First-principles data

formula, space group, system, theory, remark, γ_surf [J m⁻²]
Ag₃Te(111) surface, Pm3̄m, d_slab = 9.8 Å, r2SCAN+SOC, doubtful: it includes the strain energy of another functional's geometry, 0.4
HfV3C4, R-3m, "(11-20) surface, 4.5 Å film", BLYP, doubtful: it includes the strain energy of another functional's geometry, 2.6
IrB₂(100) surface, Pmmn, d_slab = 7.8 Å, PBEsol, -, 2.1
ordered Hg₀.₅Zn₀.₅Te(100) surface, Pmn2₁, d_slab = 6.6 Å, r2SCAN, -, 0.2